DFT results

| crystal | case | theory | remark | standard deviation over atoms of the initial-state O 1s shift [eV] | lowest initial-state O 1s binding-energy shift (relative to their mean) [eV] | highest initial-state O 1s binding-energy shift (relative to their mean) [eV] |
|---|---|---|---|---|---|---|
| a-In–Ga–Zn–O with cation ratio In:Ga:Zn = 2:1:2 | 91 O atoms, defect-free, quenched sample 6 | DFT (r2SCAN) | not checked against measurements; a learned potential made the glass | 0.36 | -0.93 | 0.73 |